Computed values

bare amorphous Al2O3, surface Al atom (bonded to 4 O, and to N of the adsorbate; 1.2 Å below the adsorbate-free surface's top heavy atom) beside intact adsorbed pyridine, coverage 0.90 per nm² | r2SCAN+rVV10 (remark: one small patch, and a learned potential made the glass; a bond of the surface opens) | shortest Al–O bond length 1.78 Å | max. Al-O bond distance 1.88 Å | substrate–adsorbate bond distance d(Al–N) 2.00 Å